r2SCAN+rVV10//rev-vdW-DF2 predicts that the surface reaction SiHCl3* → SiHCl2* + Cl* on silicon-terminated NiSi2(111) precovered with 7.8 CO/nm² (1.15 nm² cell) (remark: the same calculation in rev-vdW-DF2 missed its lab check on clean surfaces' barriers; the layer has a lower arrangement that the search missed; the surface itself rearranges; counts from the reactant's rearranged layer; the top may be too high, as its layer is in a higher form than the reactant's; the layer is metastable; the barrier may be too low, as DFT didn't follow the whole path) has a transition-state energy referenced to the vapour-phase reactant of 1.60 eV.